Simulation summary

## KCrSe2 (R-3m)
r2SCAN results
effective mass of electrons: 0.52 m_e

## monoclinic Ac$_2$CoFeO$_6$ (actinium cobalt iron oxide) (C2/m, #12)
r2SCAN+U results
effective mass of electrons: 1.13 m_e

## NaCaYSe3 (Imm2)
r2SCAN+rVV10 results
effective mass of electrons: 0.44 m_e

## half-Heusler BiPdY
r2SCAN+rVV10 results
effective mass of electrons: 0.50 m_e

## monoclinic ordered BiI$_{0.5}$Br$_{0.5}$ (C2/m, #12)
r2SCAN+rVV10 results
effective mass of electrons: 0.21 m_e

## rhombohedral B$_2$GaO$_6$Tl (R-3, #148)
r2SCAN results
effective mass of electrons: 0.57 m_e

## orthorhombic K$_2$Mg$_3$P$_4$Si (C222, #21)
r2SCAN results
effective mass of electrons: 0.56 m_e

## GaSeI (P3m1)
r2SCAN+D4 results
effective mass of electrons: 0.17 m_e